Calculated properties

r²SCAN gives the (10-10) surface of YPo (Fm-3m) (7.6 Å film) an electron work function of 3.6 eV.